Crystal, Theory, Remark, 298 K reaction enthalpy [eV]
the reaction 1/2 [CoCl2]2(g) + H2(g) → Co(s) + 2 HCl(g), ωB97M-V with measured sublimation enthalpies, this method missed its lab check, -0.28